compound  symmetry  system  functional  E_surf [J m⁻²]
Ba2ZrTaO6(111) slab  Fm-3m, no. 225  terminated by a half layer of Zr over BaO3  r2SCAN meta-GGA  1.50